Crystal; System; Functional; Remark; Zero-point vibrational energy correction to the barrier from the adsorbed state [eV]; ZPVE correction to the saddle-point energy relative to isolated reactants [eV]; Zero-point energy change upon adsorption prior to reaction [eV]
Si(100)-(2×1):I with one I on each dimer atom; etch step (*Si)2(*SiI)SiI + I2(g) → (*Si)2SiI2 + *SiI2 (I2 breaking the Si-Si dimer bond), in-plane supercell area: 1.18 nm2; r2SCAN+rVV10; includes the strain of a crowded layer; -0.02; -0.02; 0.01